Simulation summary

When Al3Cr4Hf (space group P4/mmm, no. 123) is calculated with GGA-PBEsol, the elastic constant C11 is 216.0 GPa, the elastic constant C12 is 100.2 GPa, the elastic constant C13 is 93.56 GPa, the elastic constant C33 is 209.7 GPa, the elastic constant C44 is 115.0 GPa and the Poisson's ratio (Hill average) is 0.234.